First-principles data

compound  case  functional  remark  +1/-1 transition energy with respect to the valence-band top of monoclinic HfO2 [eV]
oxygen vacancy with an added hydrogen atom near the interface of monoclinic HfO2(001) deposited on amorphous SiO2  z = 0.5 Å into m-HfO2, with z = 0 at interface 2  HISS  one site in one model; the same calculation in HSE06 missed its lab check  4.93